Computed values

compound & symmetry & case & theory & remark & surface energy γ [J/m²] \\
\hline
Bi2AsS & R-3m & (11-20) surface, 4.0 Å film & r²SCAN+SOC & doubtful: it includes the strain energy of another functional's geometry & 0.24 \\
Sc2Au3Ag & P4mm & (110) surface, 12.4 Å film & HSEsol & doubtful: it includes the strain energy of another functional's geometry & 1.37 \\
AgY$_4$ & No. 139 & (101) slab, thickness t = 3.5 Å & WC & doubtful: it includes the strain energy of another functional's geometry & 1.15 \\
Zn$_2$Ca$_2$SiGe & No. 187 & (11-20) slab, thickness t = 8.4 Å & HSEsol & doubtful: it includes the strain energy of another functional's geometry & 1.19 \\
Tl$_2$BeSiTe$_4$ & No. 121 & (100) slab, thickness t = 4.2 Å & DFT (LDA) & doubtful: it includes the strain energy of another functional's geometry & 0.38 \\
W$_3$Nb$_5$ & No. 123 & (110) slab, thickness t = 4.5 Å & DFT-HSE06 & doubtful: it includes the strain energy of another functional's geometry & 2.87 \\
NaLi2AgI4 & I-42m & (100) surface, 16.5 Å film & DFT (LDA) & doubtful: it includes the strain energy of another functional's geometry & 0.41 \\
PdBaGe & No. 198 & (001) slab, thickness t = 13.5 Å & HISS & doubtful: it includes the strain energy of another functional's geometry & 0.89 \\